DFT results

When a Pd substitutional on Ni (site 2 of 3) in Ni3CuAl4 (space group P4/mmm) (substituted fraction x = 1/12) is calculated with DFT (PBE) (remark: doubtful: it includes the strain energy of another functional's geometry), the substitution energy E_sub is -0.32 eV.

When O substituting for N in Re2N (space group P63/mmc) (1 in 8) is calculated with SevenNet-l3i5 (machine-learned potential), the substitution energy E_sub is -0.17 eV.

We ran MACE-MPA-0 (machine-learned potential) on a B substitutional on Si (next to 3 Si and 1 Sn) in SnSi3 (space group R3m) (substituted fraction x = 1/21) and found that its substitution energy E_sub is 1.07 eV.

When an In substitutional on Hg in Cd2HgS2Se (space group P3m1) (substituted fraction x = 1/4) is calculated with DFT (PBEsol) (remark: doubtful: it includes the strain energy of another functional's geometry), the substitution energy E_sub is -0.35 eV.

We ran DFT (PBEsol) on an As substitutional on Se (next to 3 Cd and 3 Sn) in SnCd2Se2Te (space group P3m1) (substituted fraction x = 1/8) and found that its substitution energy E_sub is 0.91 eV.

When a Pb substitutional on Ti in HfTiN (space group Cmmm) (substituted fraction x = 1/8) is calculated with SevenNet-l3i5 (machine-learned potential), the substitution energy E_sub is 3.19 eV.

When a Ba substitutional on Cs in CsCdF3 (space group R-3m) (biaxially strained by +3% in the ordered crystal's own (111) plane, 1 out of 8) is calculated with r2SCAN meta-GGA (remark: doubtful: it includes the strain energy of another functional's geometry), the substitution energy E_sub is -1.21 eV.

We ran DFT (PBE) on a vanadium substitutional on Pt (site 1 of 3) in a sheet of Pt4SSe7 (substituted fraction x = 1/8) and found that its substitution energy E_sub is -0.37 eV.

When a Sn substitutional on Al (next to 6 Al, 2 Cu, 2 Mo and 2 Ta) in TaMoCuAl5 (space group P4/mmm) (substituted fraction x = 1/20) is calculated with DFT (PBEsol), the substitution energy E_sub is 0.41 eV.

We ran r2SCAN+rVV10 on a Hf substitutional on Sr in SrAg2 (space group Imma) (substituted fraction x = 1/8) (remark: doubtful: it includes the strain energy of another functional's geometry) and found that its substitution energy E_sub is 2.55 eV.

We ran DFT (PBE) on an Al substitutional on Ge (site 2 of 2) in HfZrGe2O8 (space group I-4) (substituted fraction x = 1/4) (remark: doubtful) and found that its substitution energy E_sub is -1.39 eV.

When a Pb substitutional on Li in ferroelectric LiTaO3 (space group R3c) (substituted fraction x = 1/8) is calculated with rev-vdW-DF2 (remark: doubtful: it includes the strain energy of another functional's geometry), the substitution energy E_sub is 4.56 eV.

We ran DFT (PBE) on an O substitutional on N in Ba6N2SbBi (space group P-6m2) (substituted fraction x = 1/6) (remark: doubtful) and found that its substitution energy E_sub is -3.20 eV.

When a Mn substitutional on Li (site 1 of 2) in Li2TaNbO6 (space group R3) (substituted fraction x = 1/8) is calculated with DFT (PBEsol), the substitution energy E_sub is 3.05 eV.

We ran PET-MAD-S 1.6 (machine-learned potential) on a Sb substitutional on Ge (site 3 of 3) in Ge3Si3N8 (space group Pm) (substituted fraction x = 1/6) and found that its substitution energy E_sub is 3.28 eV.

When a N substitutional on C in 3C-SiC (substituted fraction x = 1/16) is calculated with DFT (PBEsol) (remark: doubtful), the substitution energy E_sub is -0.79 eV.

We ran DFT (PBEsol) on As substituting for Te in Li3SbTe4 (space group P-43m) (1 in 16) and found that its substitution energy E_sub is 1.54 eV.

When a Zn substitutional on Ga (site 2 of 2) in Sc3InGa2N6 (space group Cm) (substituted fraction x = 1/4) is calculated with PET-OMAD-S (machine-learned potential), the substitution energy E_sub is 1.33 eV.

When Nb substituting for Ta (next to 3 S and 3 Se) in TaWS2Se2 (space group P3m1) (1 in 6) is calculated with PET-OMat-S (machine-learned potential) (remark: doubtful: it includes the strain energy of another functional's geometry), the substitution energy E_sub is 0.02 eV.

When an Ir substitutional on Pt in pyrite-type PtAs2 (substituted fraction x = 1/8) is calculated with r2SCAN meta-GGA (remark: doubtful), the substitution energy E_sub is 0.28 eV.

When an Ir substitutional on Ta in LuTaO4 (space group P2/c) (substituted fraction x = 1/4) is calculated with r2SCAN meta-GGA (remark: doubtful: it includes the strain energy of another functional's geometry), the substitution energy E_sub is 9.37 eV.

When a Ge substitutional on Al in W2AlGaB2 (space group C2) (substituted fraction x = 1/5) is calculated with r2SCAN+SOC (remark: doubtful: it includes the strain energy of another functional's geometry), the substitution energy E_sub is 1.38 eV.

We ran DFT-LDA on an O substitutional on N (site 5 of 6) in ScInAlN3 (space group P3m1) (substituted fraction x = 1/24) (remark: doubtful: it includes the strain energy of another functional's geometry) and found that its substitution energy E_sub is -2.54 eV.

We ran MACE-MPA-0 (machine-learned potential) on a Ga substitutional on Ge (site 2 of 2) in CGe2Si5 (space group R3m) (substituted fraction x = 1/8) and found that its substitution energy E_sub is 0.13 eV.

We ran MACE-MPA-0 (machine-learned potential) on Cl substituting for O (site 4 of 4) in MgZn3O4 (space group P3m1) (1 in 16) and found that its substitution energy E_sub is 2.13 eV.

When Bi substituting for Ru in ZrRuO4 (space group Cmmm) (1 in 4) is calculated with DFT (PBE), the substitution energy E_sub is -0.18 eV.

We ran DFT (PBEsol) on a C substitutional on N in B1 ZrN (substituted fraction x = 1/16) (remark: doubtful) and found that its substitution energy E_sub is 1.72 eV.

When a Br substitutional on S (site 2 of 3) in TiSn3S4Se4 (space group Cm) (substituted fraction x = 1/8) is calculated with DFT (PBEsol), the substitution energy E_sub is -0.89 eV.

We ran rev-vdW-DF2 on a Nb substitutional on Ta in TaMoS2Se2 (space group P-6m2) (substituted fraction x = 1/4) (remark: doubtful: the cells may differ in a second way, such as a distortion that only some of them made, so their differences needn't come from the stated change) and found that its substitution energy E_sub is -0.08 eV.

When a Se substitutional on P (site 1 of 2) in In2AsP (space group P-4m2) (substituted fraction x = 1/6) is calculated with optB88-vdW (remark: doubtful: it includes the strain energy of another functional's geometry), the substitution energy E_sub is -0.05 eV.

When a Zn substitutional on Ga (next to 4 Sb) in Ga2AlAsSb2 (space group P21) (substituted fraction x = 1/8) is calculated with PET-MAD-S 1.6 (machine-learned potential), the substitution energy E_sub is 0.36 eV.

When a Mg substitutional on Ti (site 2 of 2) in HfTi3Si8 (space group C222) (substituted fraction x = 1/6) is calculated with DFT-LDA, the substitution energy E_sub is 2.77 eV.